Computed values

compound & symmetry & system & method & result & measured \\
\hline
Al2TeS & R3m & on the lattice of Ga2TeS & GGA-PBEsol & average nearest-neighbor distance 2.685 Å; ⟨dNN⟩ (Al site, 6-fold coordination) 2.780 Å & - \\
tetragonal CaSnTe2 & P4/mmm & - & HSE & calculated Eg^dir 0.649 eV & - \\
tetragonal tantalum diboride & I4_1/amd & - & GGA-PBEsol & formation enthalpy -0.70 eV atom⁻¹ & TaB2 (P6/mmm): formation enthalpy -50.2 kcal/mol \\
rhombohedral CaLuTeSe & R3m & - & PET-OMat-S (machine-learned potential) & lowest optical phonon frequency at Γ (imaginary shown as negative) 110.0 cm^-1 & - \\